* RbAg3Al2 in Cmcm, (100) surface: r²SCAN work function 2.19 eV
* PuRuB4 in Cmmm, (110) surface: r²SCAN work function 3.87 eV
* Ba₄In₂O(103) surface in I4₁/amd: r²SCAN work function 2.34 eV
* LiHf₃Si₃(001) surface in C2/m: r²SCAN work function 3.48 eV